DFT results

the transition state of the gas-phase ligand exchange TiF4 + Si2H6 → TiHF3 + SiH3SiH2F, singlet path by ωB97X-D3(BJ) => d(Si–F) of the forming bond 1.86 Å, BO_Mayer(Si–F) of the forming bond 0.55
rutile germanium(IV) oxide, Al_Ge, global-minimum configuration found for each charge state by HSEsol (remark: not checked against measurements) => relaxation volume in charge state -1 with the Fermi level at the valence band maximum 0.0 Å3, defect relaxation volume in charge state -1 at E_F = E_CBM -8.3 Å3, change in formation energy per unit tensile biaxial strain in the (001) plane for charge state -1 with the Fermi level at the valence band maximum -8 meV/%, strain derivative of the defect formation energy under uniaxial tension along [100], charge state -1, Fermi level at the VBM -2 meV/%
monoclinic hafnium(IV) oxide (No. 14), P_Hf, M_tot = 1 μ_B at q = 0, M_tot = 0 μ_B at q = -1 by DD-r2SCAN (remark: one charge is never the lowest (negative U); the host also self-traps holes; such values missed their lab check) => vertical emission energy for radiative hole capture at charge state -1 1.90 eV, vertical excitation energy from the VBM to the defect level, initial charge state 0 4.70 eV
amorphous Si3N4 with 4.3 NH2 and 4.3 NH per nm², carrying the product of N-H* + Mo(NtBu)2(NMe2)2 → N-Mo(NtBu)2(NMe2)* + HNMe2, reaction Mo(NtBu)2(NMe2)* + H2 → MoH(NtBu)(NHtBu)(NMe2)*, A = 2.33 nm², P = 10 Pa by transition-state theory on r2SCAN+rVV10 (remark: not checked against measurements; its edge-sharing tetrahedra may be unusually reactive; one patch of a glass that a learned potential made; the product can fall back, so it assumes a further step that takes 1 s; the slab has a lower form; with estimated vibrations) => log₁₀ of the net reaction rate per surface site (s⁻¹) at 150 °C, side reactions ignored -14.9, log₁₀ of the net reaction rate per surface site (s⁻¹) at 250 °C, side reactions ignored -14.3, log₁₀ of the net reaction rate per surface site (s⁻¹) at 350 °C, side reactions ignored -13.9, log₁₀ of the net reaction rate per surface site (s⁻¹) at 450 °C, side reactions ignored -13.6
unsupported orthorhombic SnO2(110) film (α-PbO2 type, Pbcn, 4 cation layers), indices defined for lattice constants 4.7, 5.7, 5.2 Å, nothing adsorbed by r2SCAN+rVV10 (remark: not checked against measurements; the k-mesh can miss a band edge) => depth of the bulk conduction band minimum below the mean vacuum level of the two faces 5.81 eV
aqueous cleavage of the Si-H bond of Si(OSiH3)2(SiH3)-H (a cluster model of silicon's native oxide) by water, extra explicit H2O: 3, medium: pure water, mechanism: associative by ωB97M-V/C-PCM//B3LYP-D4 (remark: this method missed its lab check; the change with temperature is unreliable) => lg(k/s⁻¹) per bond from Eyring theory in pure H2O at 80 °C -4.3, lg(k/s⁻¹) per bond from Eyring theory in pure H2O at 160 °C -2.9
gaseous Ru(EtCp)2, name: bis(ethylcyclopentadienyl)ruthenium by binary-encounter-Bethe (BEB) theory on Hartree-Fock orbitals with an ωB97M-V threshold (remark: not checked against measurements; Hartree-Fock's electronic state may differ from DFT's) => total cross section for ionization by electron impact at 50 eV 35.6 Å², total cross section for ionization by electron impact at 70 eV 37.7 Å², total cross section for ionization by electron impact at 100 eV 36.7 Å², total cross section for ionization by electron impact at 200 eV 29.2 Å², total cross section for ionization by electron impact at 500 eV 17.1 Å², total cross section for ionization by electron impact at 1000 eV 10.4 Å²
monoclinic zirconium(IV) oxide, palladium hopping between interstitial positions, path: the lowest for long-range travel within one plane, charge 0 by DFT (r2SCAN) (remark: not checked against measurements) => migration barrier E_m 2.38 eV, volume of migration, defined as +∂E_m/∂p 11.0 Å3, biaxial strain sensitivity of the activation energy for migration, (001) plane, tension positive -123 meV/%, dE_m/dε (uniaxial stress ∥ [100], tensile ε > 0) -34 meV/%
CH3C(C)C(C)CH3* → CH3C(C)C(C)CH2* + H* on Ru(10-11) by harmonic transition-state theory on RPBE//rev-vdW-DF2 => 200 °C forward rate constant, log10(k/s⁻¹) 3.4, 300 °C forward rate constant, log10(k/s⁻¹) 5.0, 400 °C forward rate constant, log10(k/s⁻¹) 6.1, base-10 logarithm of the per-site reverse rate constant in s⁻¹ at 300 °C and unit coverages 7.4
gaseous Co(O)H2, name: dihydridooxocobalt by ωB97M-V//ωB97X-D3(BJ) (remark: a ground state's spin is unsure) => cobalt 3d content of the orbital containing the added electron in the relaxed negative ion 86 %, oxygen 2p content of the orbital containing the added electron in the relaxed negative ion 6 %, cobalt 4s content of the orbital containing the added electron in the relaxed negative ion 5 %, r.m.s. radius of the attached electron's orbital in the geometry-optimised anion 1.0 Å
PMe3 adsorbed on α-cristobalite SiO2(101) with 4.9 single silanols per nm², intact molecule, surface coverage 0.61 nm^-2 by rev-vdW-DF2//r2SCAN+rVV10 (remark: the same calculation in r2SCAN+rVV10 missed its lab check) => ΔE_ads (negative means binding) -0.65 eV
O2 interstitial in amorphous InGaZnO4 with a low mass density of 5.53 g cm⁻³, site beside a cavity, triplet O2 when q = 0, no metal–O bond at either end, n-type limit with E_F at the CBM, vs. O2 gas by HISS (remark: a learned potential made the glass; not checked against measurements, and a related check on crystals missed; without dispersion; one site in one model; includes a lasting rearrangement of the glass) => defect formation energy, q = -2 -1.03 eV
amorphous oxide with a metal composition of In:Ga:Zn = 1:2:1, In atom (neighbours O at 2.06, 2.07, 2.17 and 2.29 Å; H at 1.77 Å; nearest metal Ga at 3.07 Å; 1.77 Å from the defect) at an O vacancy holding two H (charge 0; as two H on metals; the missing O was bonded to 3 In; nearest metals In at 2.1 Å, In at 2.1 Å, In at 2.1 Å, Ga at 3.2 Å and Zn at 3.7 Å) by r2SCAN ΔSCF (remark: not checked against measurements; a learned potential made the glass) => In 3d binding energy relative to the average for indium in the defect-free film 0.15 eV
gas-phase reaction Zr(NMe2)3(OCH2CF3) → Zr(NMe2)3 + OCH2CF3 by a collision-limit estimate on PBE0-D3(BJ) (remark: not checked against measurements) => log₁₀ of the upper-bound high-pressure-limit rate coefficient in s⁻¹ at 200 °C -33.3, log₁₀ of the upper-bound high-pressure-limit rate coefficient in s⁻¹ at 300 °C -24.0, log₁₀ of the upper-bound high-pressure-limit rate coefficient in s⁻¹ at 400 °C -17.4
(Ta, N) co-doped anatase TiO2 (1 Ta_Ti + 1 N_O in 8 f.u.), lowest-energy configuration found, zero stress, space group Cm, ideal anatase axes with a ≤ b by DFT-PBEsol (remark: not checked against measurements; includes local shifts around the defects) => avg. Ti polar shift ∥ a 0.000 Å, avg. Ti polar shift ∥ b 0.005 Å, average c-axis polar displacement of titanium atoms 0.026 Å, point-charge polarization with formal ionic charges 4.1 μC/cm²
amorphous oxide with a metal composition of In:Ga:Zn = 1:3:6, O atom (neighbours Zn at 1.93 Å (which has 4 O), Zn at 1.95 Å (4 O), Zn at 2.01 Å (5 O), In at 2.45 Å (4 O); 3.71 Å from the defect) at an O vacancy holding one H (charge -1; as H on metal; the missing O was bonded to 1 In, 1 Ga and 2 Zn; nearest metals Ga at 1.9 Å, Zn at 2.0 Å, Zn at 2.3 Å, In at 2.9 Å and Zn at 3.5 Å) by DFT (r2SCAN) (remark: not checked against measurements; a learned potential made the glass; it may ionize in a larger cell; metals trap two of the electrons, and in HSE06 such forms are almost never as stable as charge +1; without the cell's charged background, about 0.2 eV higher per unit of positive charge; with the core hole its sign may differ) => O 1s binding energy shift in the initial-state approximation, relative to the O mean in the pristine film -0.35 eV, initial-state oxygen 1s core-electron binding energy minus that of the same atom without the defect -0.82 eV